[RPBE+D3] SrGe2 (space group P-3m1), neutral Sr interstitial, 27-atom cell, Ge-rich (remark: doubtful: it includes the strain energy of another functional's geometry): formation energy = 5.4 eV
[MACE-MPA-0 (machine-learned potential)] IrNi7Ge2Si6 (space group Pm), neutral Si-on-Ge antisite (next to 1 Ir, 5 Ni and 2 Si), 32-atom cell, from the pure elements: formation energy = -0.5 eV
[SCAN] Zr3TaC4 (space group R-3m), neutral Zr-on-Ta antisite, 32-atom cell, from the pure elements (remark: doubtful: it includes the strain energy of another functional's geometry): formation energy = -0.7 eV
[MACE-MPA-0 (machine-learned potential)] Sn3SiO8 (space group C2/m), neutral Sn vacancy (site 2 of 2), 36-atom cell, from the pure elements: formation energy = 10.3 eV
[PET-OMat-S (machine-learned potential)] GaS, neutral Ga vacancy in a sheet, 36-atom cell, S-rich: formation energy = 1.0 eV
[PET-OMAD-S (machine-learned potential)] RuCuAl4 (space group No. 123), point defect V_Cu×, vs. pure elements, 24 atoms/cell: formation energy = 1.2 eV
[r2SCAN meta-GGA] Al3PAs2 (space group Imm2), neutral P interstitial, 54-atom cell, from the pure elements (remark: doubtful): formation energy = 3.5 eV
[DFT (PBE)] TaWSi2C4 (space group No. 156), point defect Cu_i×, vs. pure elements, 32 atoms/cell: formation energy = 2.1 eV